First-principles data

Task: estimate the r2SCAN result for I replacing Sb in Al8SbAs7 (space group F-43m) (an ordered alloy).
Answer: iodine Bader net charge at a total defect charge of +2 -0.87 e and iodine Bader net charge at a total defect charge of 0 -0.84 e

Task: estimate the r2SCAN+rVV10 result for I replacing S in stibnite Sb2S3 (on the 4c site with 3 Sb neighbours at a mean 2.63 Å).
Answer: iodine Bader net charge at a total defect charge of +1 -0.34 e and iodine Bader net charge at a total defect charge of -1 -0.39 e